When Os on Ti's site in tetragonal SrTiO3 (I4/mcm) (net spin 3 μB at charge +1 and 2 μB at charge 0) is calculated with DD-r²SCAN (remark: the carrier changes its orbital on the way; depends on the cell's size; may include a distortion of the host itself; such barriers missed their lab check, and real ones can be far lower), the Marcus barrier for electron capture in charge state +1 is 0.00 eV, the hole capture barrier E_b (classical, CCD, initial charge state q = 0) is 1.20 eV and the activation barrier for capture of a hole at charge 0, Marcus model is 1.20 eV.

When P on the Al site in AlN (spin magnetic moments of 0 and 1 μB in charge states 0 and -1, respectively) is calculated with DD-r²SCAN (remark: one charge is never the lowest (negative U); the carrier changes its orbital on the way; such barriers missed their lab check, and real ones can be far lower), the Marcus barrier for electron capture in charge state 0 is 0.05 eV.

When Cr on the Al site in AlAs (spin magnetic moments of 2 and 3 μB in charge states +1 and 0, respectively) is calculated with r2SCAN (remark: may be a broken-symmetry spin state; such barriers missed their lab check, and real ones can be far lower), the Marcus barrier for electron capture in charge state +1 is 1.94 eV and the activation barrier for capture of a hole at charge 0, Marcus model is 0.07 eV.

We ran DD-r²SCAN on O on the N site in sinoite (Si2N2O) (M_tot = 0 μ_B at q = -1, M_tot = 1 μ_B at q = -2, metastable state at q = -1) (remark: one charge is never the lowest (negative U); from an extrapolated curve; such barriers missed their lab check, and real ones can be far lower) and found that its Marcus barrier for electron capture in charge state -1 is 0.11 eV.

We ran HSE06 on Te on the O site in c-In2O3 (M_tot = 1 μ_B at q = +3, M_tot = 0 μ_B at q = +2, metastable state at q = +2) (remark: it has rearranged away from the named sites; one charge is never the lowest (negative U); the host also self-traps holes; from an extrapolated curve; such barriers missed their lab check, and real ones can be far lower) and found that its activation barrier for capture of a hole at charge +2, Marcus model is 0.11 eV.

We ran HSE06 on the complex formed by Sn on the Ga site and Zn on the Ga site in monoclinic InGaZnO4 (P2/m) (ordered-cation model, N↑ − N↓ equivalent to 1 μB at q = +1 and 0 μB at q = 0) (remark: from an extrapolated curve; such barriers missed their lab check, and real ones can be far lower) and found that its Marcus barrier for electron capture in charge state +1 is 1.11 eV, its hole capture barrier E_b (classical, CCD, initial charge state q = 0) is 0.10 eV and its activation barrier for capture of a hole at charge 0, Marcus model is 0.13 eV.

We ran DD-r²SCAN on the complex formed by P on the C site and the C self-interstitial in 4H-SiC (quasi-cubic (k) C site, total magnetic moment 0 μB for q = +3 and 1 μB for q = +2, metastable configuration for q = +3) (remark: it has rearranged away from the named sites; the pair isn't bound at some charges; the carrier changes its orbital on the way; one vibration describes it poorly; such barriers missed their lab check, and real ones can be far lower) and found that its Marcus barrier for electron capture in charge state +3 is 1.74 eV, its hole capture barrier E_b (classical, CCD, initial charge state q = +2) is 0.07 eV and its activation barrier for capture of a hole at charge +2, Marcus model is 0.03 eV.

When C at an interstitial site in monoclinic ZrO2 (spin magnetic moments of 0 and 1 μB in charge states +2 and +1, respectively) is calculated with r2SCAN (remark: one charge is never the lowest (negative U); such barriers missed their lab check, and real ones can be far lower), the Marcus barrier for electron capture in charge state +2 is 0.00 eV.